First-principles data

Compound & Space group & System & Functional & Electron effective mass m* [m_e] \\
\hline
Sr3MgFe2O9 & P-3m1 & -4.5% biaxial strain in the (0001) plane & LAK & 0.63 \\